Relaxed structures from a DFT study of AlCp adsorbed on Al/Ru-terminated RuAl(110)

They can include metastable forms and reference structures, such as a clean host or a free molecule. Learned potentials proposed many of the starting structures, and made any amorphous part.

A slab (Al33C5H5Ru32), relaxed in rev-vdW-DF2 with the first 32 atoms held:
75
Lattice="10.3674 0 0 -3.4558 9.7744 0 0 0 25" pbc="T T F"
Ru 0.864 1.222 6
Al 3.456 1.222 6
Ru 6.048 1.222 6
Al 8.639 1.222 6
Al 0 3.665 6
Ru 2.592 3.665 6
Al 5.184 3.665 6
Ru 7.776 3.665 6
Ru -0.864 6.109 6
Al 1.728 6.109 6
Ru 4.32 6.109 6
Al 6.912 6.109 6
Al -1.728 8.553 6
Ru 0.864 8.553 6
Al 3.456 8.553 6
Ru 6.048 8.553 6
Al 0 0 8.116
Ru 2.592 0 8.116
Al 5.184 0 8.116
Ru 7.776 0 8.116
Ru -0.864 2.444 8.116
Al 1.728 2.444 8.116
Ru 4.32 2.444 8.116
Al 6.912 2.444 8.116
Al -1.728 4.887 8.116
Ru 0.864 4.887 8.116
Al 3.456 4.887 8.116
Ru 6.048 4.887 8.116
Ru -2.592 7.331 8.116
Al 0 7.331 8.116
Ru 2.592 7.331 8.116
Al 5.184 7.331 8.116
Ru 0.859 1.225 10.212
Ru 6.052 1.219 10.211
Al 8.639 1.222 10.218
Al -0.005 3.669 10.208
Ru 2.587 3.669 10.211
Al 5.184 3.666 10.188
Ru 7.775 3.667 10.21
Ru -0.866 6.109 10.21
Al 1.728 6.109 10.218
Ru 4.321 6.109 10.21
Al 6.912 6.109 10.214
Ru 0.868 8.55 10.212
Al 3.461 8.549 10.209
Al -1.728 8.552 10.188
Ru 6.048 8.551 10.21
Al 3.456 1.222 10.254
Al 5.171 0.009 12.308
Al 1.739 2.435 12.307
Al 6.937 2.423 12.349
Ru -0.86 2.466 12.303
Ru 0.844 4.877 12.303
Al 3.427 4.904 12.349
Ru 6.025 4.855 12.292
Al 8.61 4.909 12.346
Al 0.029 7.314 12.35
Ru 2.612 7.342 12.303
Al 5.214 7.31 12.346
Ru -2.569 7.364 12.292
Ru 4.316 9.753 12.303
Al 10.342 0.021 12.35
Ru 4.356 2.495 12.354
Ru -0.9 9.724 12.355
Al 3.452 1.222 14.293
H 5.17 2.788 16.125
H 2.528 3.342 16.146
C 3.221 0.059 16.213
H 5.462 0.101 16.154
C 4.52 0.642 16.196
H 1.184 0.998 16.183
C 2.264 1.117 16.212
C 4.367 2.058 16.182
C 2.971 2.35 16.193
H -0.46 8.771 16.185

A slab (Al33C5H5Ru32), relaxed in rev-vdW-DF2 with the first 32 atoms held:
75
Lattice="10.3674 0 0 -3.4558 9.7744 0 0 0 25" pbc="T T F"
Ru 0.864 1.222 6
Al 3.456 1.222 6
Ru 6.048 1.222 6
Al 8.639 1.222 6
Al 0 3.665 6
Ru 2.592 3.665 6
Al 5.184 3.665 6
Ru 7.776 3.665 6
Ru -0.864 6.109 6
Al 1.728 6.109 6
Ru 4.32 6.109 6
Al 6.912 6.109 6
Al -1.728 8.553 6
Ru 0.864 8.553 6
Al 3.456 8.553 6
Ru 6.048 8.553 6
Al 0 0 8.116
Ru 2.592 0 8.116
Al 5.184 0 8.116
Ru 7.776 0 8.116
Ru -0.864 2.444 8.116
Al 1.728 2.444 8.116
Ru 4.32 2.444 8.116
Al 6.912 2.444 8.116
Al -1.728 4.887 8.116
Ru 0.864 4.887 8.116
Al 3.456 4.887 8.116
Ru 6.048 4.887 8.116
Ru -2.592 7.331 8.116
Al 0 7.331 8.116
Ru 2.592 7.331 8.116
Al 5.184 7.331 8.116
Ru 0.86 1.237 10.211
Al 3.459 1.22 10.195
Ru 6.047 1.216 10.206
Al 8.636 1.213 10.241
Ru 2.589 3.668 10.213
Al 5.182 3.669 10.214
Ru 7.789 3.653 10.212
Ru -0.863 6.111 10.219
Al 1.73 6.114 10.18
Ru 4.315 6.114 10.22
Al 6.908 6.106 10.199
Ru 0.87 8.55 10.213
Ru 6.037 8.547 10.199
Al -1.726 8.553 10.213
Al 3.462 8.565 10.234
Al -0.009 3.661 10.273
Ru 2.639 0.023 12.289
Ru 4.294 2.405 12.291
Al 1.697 2.469 12.318
Al 6.846 2.497 12.282
Ru 6.041 4.937 12.296
Al 8.646 4.859 12.289
Ru 2.569 7.284 12.286
Ru 7.758 7.298 12.292
Al -3.386 9.714 12.255
Al 1.786 9.743 12.348
Ru 7.807 0.051 12.404
Ru 0.901 4.942 12.365
Al 3.477 4.854 12.37
Al -0.026 7.348 12.37
Al 5.148 7.387 12.362
Ru 9.445 2.336 12.531
H 8.075 0.216 14.271
C 8.342 1.357 14.319
Al -0.013 3.9 14.283
H 0.111 0.934 14.836
C 9.694 1.688 14.751
H 6.361 2.166 15.074
C 7.449 2.191 15.143
C -0.76 2.771 15.798
C 8.176 2.988 15.983
H -0.096 2.722 16.668
H 7.755 3.728 16.664

A slab (Al33C5H5Ru32), relaxed in rev-vdW-DF2 with the first 32 atoms held:
75
Lattice="10.3674 0 0 -3.4558 9.7744 0 0 0 25" pbc="T T F"
Ru 0.864 1.222 6
Al 3.456 1.222 6
Ru 6.048 1.222 6
Al 8.639 1.222 6
Al 0 3.665 6
Ru 2.592 3.665 6
Al 5.184 3.665 6
Ru 7.776 3.665 6
Ru -0.864 6.109 6
Al 1.728 6.109 6
Ru 4.32 6.109 6
Al 6.912 6.109 6
Al -1.728 8.553 6
Ru 0.864 8.553 6
Al 3.456 8.553 6
Ru 6.048 8.553 6
Al 0 0 8.116
Ru 2.592 0 8.116
Al 5.184 0 8.116
Ru 7.776 0 8.116
Ru -0.864 2.444 8.116
Al 1.728 2.444 8.116
Ru 4.32 2.444 8.116
Al 6.912 2.444 8.116
Al -1.728 4.887 8.116
Ru 0.864 4.887 8.116
Al 3.456 4.887 8.116
Ru 6.048 4.887 8.116
Ru -2.592 7.331 8.116
Al 0 7.331 8.116
Ru 2.592 7.331 8.116
Al 5.184 7.331 8.116
Ru 0.868 1.219 10.211
Al 3.461 1.218 10.208
Ru 6.048 1.22 10.21
Al 8.639 1.221 10.188
Ru 2.596 3.662 10.212
Al 5.184 3.666 10.218
Ru 7.771 3.669 10.211
Ru -0.869 6.112 10.212
Al 1.728 6.109 10.188
Ru 4.319 6.111 10.21
Al 6.906 6.113 10.209
Al -1.728 8.553 10.218
Ru 0.865 8.552 10.21
Al 3.456 8.553 10.214
Ru 6.046 8.553 10.21
Al 0 3.666 10.254
Ru 2.611 0.011 12.303
Ru 7.798 0.033 12.292
Ru 4.316 2.421 12.303
Al 1.716 2.452 12.307
Al 6.886 2.465 12.349
Al -1.716 4.879 12.308
Ru 6.051 4.909 12.303
Al -0.029 7.348 12.35
Ru 2.569 7.298 12.292
Ru 7.756 7.32 12.303
Al 5.154 7.352 12.346
Al -3.428 9.757 12.349
Al 1.757 9.753 12.346
Ru 9.467 2.393 12.354
Ru 0.899 4.938 12.355
Al 3.481 4.866 12.35
Al 0.003 3.662 14.293
H 8.488 2.33 16.149
H 0.674 1.457 16.156
C 0.357 2.496 16.198
C -0.993 2.957 16.195
C 1.21 3.633 16.204
H 2.297 3.618 16.167
C -0.971 4.381 16.199
C 0.39 4.8 16.203
H 8.527 5.033 16.159
H 0.744 5.827 16.166

A slab (Al33C5H5Ru32), relaxed in rev-vdW-DF2 with the first 32 atoms held:
75
Lattice="10.3674 0 0 -3.4558 9.7744 0 0 0 25" pbc="T T F"
Ru 0.864 1.222 6
Al 3.456 1.222 6
Ru 6.048 1.222 6
Al 8.639 1.222 6
Al 0 3.665 6
Ru 2.592 3.665 6
Al 5.184 3.665 6
Ru 7.776 3.665 6
Ru -0.864 6.109 6
Al 1.728 6.109 6
Ru 4.32 6.109 6
Al 6.912 6.109 6
Al -1.728 8.553 6
Ru 0.864 8.553 6
Al 3.456 8.553 6
Ru 6.048 8.553 6
Al 0 0 8.116
Ru 2.592 0 8.116
Al 5.184 0 8.116
Ru 7.776 0 8.116
Ru -0.864 2.444 8.116
Al 1.728 2.444 8.116
Ru 4.32 2.444 8.116
Al 6.912 2.444 8.116
Al -1.728 4.887 8.116
Ru 0.864 4.887 8.116
Al 3.456 4.887 8.116
Ru 6.048 4.887 8.116
Ru -2.592 7.331 8.116
Al 0 7.331 8.116
Ru 2.592 7.331 8.116
Al 5.184 7.331 8.116
Ru 0.864 1.219 10.214
Ru 6.057 1.233 10.199
Al 8.651 1.228 10.177
Al 5.165 3.65 10.227
Al -0.006 3.67 10.211
Ru 2.595 3.666 10.214
Ru 7.766 3.666 10.223
Ru -0.868 6.118 10.224
Al 1.725 6.096 10.177
Ru 4.341 6.106 10.218
Al 6.922 6.101 10.194
Ru 0.856 8.54 10.199
Al 3.463 8.548 10.242
Ru 6.057 8.534 10.218
Al -1.72 8.576 10.227
Al 3.443 1.231 10.293
Al 5.136 0.034 12.17
Ru 7.826 0.06 12.327
Ru 9.456 2.419 12.291
Al 1.685 2.474 12.291
Ru 0.871 4.94 12.291
Ru 6.062 4.909 12.286
Ru 2.552 7.263 12.326
Ru 7.76 7.309 12.286
Al 6.853 2.44 12.389
Al -1.71 4.875 12.359
Al 3.481 4.863 12.35
Al -0.016 7.387 12.389
Al 5.155 7.351 12.357
Al -3.425 9.759 12.35
Ru 2.587 0.016 12.49
Ru 4.303 2.442 12.49
Al 3.027 8.855 14.136
C 2.648 0.885 14.545
C 3.506 2.096 14.547
C 4.87 1.683 14.633
C 0.035 9.509 14.631
C 4.914 0.19 14.944
H 1.633 0.915 14.947
H 3.141 3.044 14.947
H 5.636 2.336 15.054
H -0.326 8.57 15.052
H 5.057 0.087 16.041

A slab (Al33C5H5Ru32), relaxed in rev-vdW-DF2 with the first 32 atoms held:
75
Lattice="10.3674 0 0 -3.4558 9.7744 0 0 0 25" pbc="T T F"
Ru 0.864 1.222 6
Al 3.456 1.222 6
Ru 6.048 1.222 6
Al 8.639 1.222 6
Al 0 3.665 6
Ru 2.592 3.665 6
Al 5.184 3.665 6
Ru 7.776 3.665 6
Ru -0.864 6.109 6
Al 1.728 6.109 6
Ru 4.32 6.109 6
Al 6.912 6.109 6
Al -1.728 8.553 6
Ru 0.864 8.553 6
Al 3.456 8.553 6
Ru 6.048 8.553 6
Al 0 0 8.116
Ru 2.592 0 8.116
Al 5.184 0 8.116
Ru 7.776 0 8.116
Ru -0.864 2.444 8.116
Al 1.728 2.444 8.116
Ru 4.32 2.444 8.116
Al 6.912 2.444 8.116
Al -1.728 4.887 8.116
Ru 0.864 4.887 8.116
Al 3.456 4.887 8.116
Ru 6.048 4.887 8.116
Ru -2.592 7.331 8.116
Al 0 7.331 8.116
Ru 2.592 7.331 8.116
Al 5.184 7.331 8.116
Ru 0.856 1.209 10.199
Ru 6.049 1.224 10.214
Al 8.629 1.215 10.177
Al 5.177 3.642 10.228
Al -0.005 3.669 10.242
Ru 2.601 3.677 10.199
Ru 7.768 3.683 10.218
Ru -0.884 6.11 10.218
Al 1.731 6.121 10.177
Ru 4.324 6.1 10.224
Al 6.902 6.116 10.193
Al 3.463 8.548 10.211
Al -1.708 8.566 10.228
Ru 0.862 8.55 10.214
Ru 6.058 8.551 10.224
Al 3.471 1.211 10.292
Al 1.778 2.408 12.167
Ru 7.828 0.025 12.291
Ru 9.455 2.38 12.328
Al 6.881 2.46 12.35
Ru 6.067 4.91 12.285
Ru 0.908 4.954 12.328
Ru 2.585 7.273 12.291
Ru 7.761 7.305 12.285
Al -0.026 7.354 12.35
Al 1.776 9.74 12.29
Al 0.064 0 12.389
Al 3.477 4.827 12.389
Al -1.695 4.864 12.357
Al 5.165 7.344 12.36
Ru 2.614 0.001 12.487
Ru 4.327 2.423 12.487
Al 0.434 3.358 14.136
C 3.412 0.346 14.543
C 4.268 1.557 14.543
C 2.047 0.757 14.63
C 3.424 2.706 14.63
H 5.284 1.53 14.943
C 2.002 2.25 14.943
H 0.321 9.172 14.942
H 3.783 3.647 15.05
H 1.28 0.105 15.05
H 1.864 2.347 16.042
